DFT results

transition-state theory on rev-vdW-DF2//r2SCAN+rVV10 predicts that the reaction Ru(C6H6)(chd·H)* + H2 → Ru(chd·H)(H2)* + C6H6 (with the co-reactant's H-H bond parted) on amorphous WO3 with 4.1 OH per nm² (a model of tungsten's native oxide), carrying the product of O-H* + Ru(C6H6)(chd) → O-Ru(C6H6)(chd·H)* (10 Pa gas pressure, 1.46 nm² cell) (remark: not checked against measurements; a higher saddle may lie on the way; a lower path may exist; an unconfirmed saddle; one patch of a glass that a learned potential made; with estimated vibrations) has a common logarithm of the net per-site reaction rate in s⁻¹ at 150 °C, competition from other reactions ignored of -0.2, a common logarithm of the net per-site reaction rate in s⁻¹ at 250 °C, competition from other reactions ignored of 0.7, a common logarithm of the net per-site reaction rate in s⁻¹ at 350 °C, competition from other reactions ignored of 1.3 and a common logarithm of the net per-site reaction rate in s⁻¹ at 450 °C, competition from other reactions ignored of 1.7.
transition-state theory on optB88-vdW//r2SCAN+rVV10 gives the reaction Hf(NMe2)4 → C8H23HfN4* + H* (by C-H scission; Hf(NMe2)4 = tetrakis(dimethylamido)hafnium) at a full inhibitor layer of aniline (bound by aniline → C6H6N* + ½ H2; 2.7 per nm²) on W (110), bare (10 Pa gas pressure, 1.48 nm² cell) (remark: not checked against measurements; an unconfirmed saddle; assumes that the H is carried off; the inhibitors move aside, over an unknown barrier; with estimated vibrations) a common logarithm of the net per-site reaction rate in s⁻¹ at 150 °C, competition from other reactions ignored of -7.0, a common logarithm of the net per-site reaction rate in s⁻¹ at 250 °C, competition from other reactions ignored of -7.0 and a common logarithm of the net per-site reaction rate in s⁻¹ at 350 °C, competition from other reactions ignored of -6.9.
transition-state theory on ωB97M-V//r2SCAN+rVV10 gives the reaction O-H* + HfCpCl3 → O-HfCl3* + CpH (HfCpCl3 = trichloro(cyclopentadienyl)hafnium) at a full inhibitor layer of acetic acid (bound by AcOH + OH* → C2H3O2* + H2O; 6.7 per nm²), less one molecule per cell, on amorphous HfO₂ with 6.7×10¹⁴ OH/cm² (10 Pa gas pressure, 1.19 nm² cell) (remark: not checked against measurements; a lower path may exist; a surface atom is drawn up, over an unknown barrier; an unconfirmed saddle; one patch of a glass that a learned potential made; the top may be a constrained point on the way into the layer; with estimated vibrations) a common logarithm of the net per-site reaction rate in s⁻¹ at 150 °C, competition from other reactions ignored of -12.9, a common logarithm of the net per-site reaction rate in s⁻¹ at 250 °C, competition from other reactions ignored of -9.8 and a common logarithm of the net per-site reaction rate in s⁻¹ at 350 °C, competition from other reactions ignored of -8.5.
transition-state theory on r2SCAN+rVV10 gives the reaction Ru(tmm)(CO)3 → Ru(tmm)(CO)2* + CO* (Ru(tmm)(CO)3 = tricarbonyl(trimethylenemethane)ruthenium) at a full inhibitor layer of pyridine (bound by pyridine → C5H4N* + ½ H2; 4.2 per nm²) on bare Pt(111) (1.67 nm² cell, gas at 10 Pa) (remark: not checked against measurements; an unconfirmed saddle; with estimated vibrations) a common logarithm of the net per-site reaction rate in s⁻¹ at 150 °C, competition from other reactions ignored of -18.6, a common logarithm of the net per-site reaction rate in s⁻¹ at 250 °C, competition from other reactions ignored of -15.4 and a common logarithm of the net per-site reaction rate in s⁻¹ at 350 °C, competition from other reactions ignored of -13.3.